VSeS (R3m), (01-12) surface, slab: large by r²SCAN → adsorption energy of COOH by r2SCAN -0.09 eV, adsorption energy of HCOO by r2SCAN -1.07 eV, adsorption energy of COOH less that of HCOO by r2SCAN 0.98 eV
copper selenide (CuSe) (F4̄3m, cubic), (111)-oriented surface, slab: large by r²SCAN → adsorption energy of COOH by r2SCAN -0.80 eV
Co-Ga compound Co₈Ga (I4/mmm, tetragonal), (301)-oriented surface by r²SCAN → adsorption energy of COOH by r2SCAN -1.29 eV, adsorption energy of HCOO by r2SCAN -1.67 eV, adsorption energy of COOH less that of HCOO by r2SCAN 0.38 eV
NiSeS (Imma), (001) surface, slab: large by r²SCAN → adsorption energy of COOH by r2SCAN -0.58 eV, adsorption energy of HCOO by r2SCAN -0.65 eV, adsorption energy of COOH less that of HCOO by r2SCAN 0.08 eV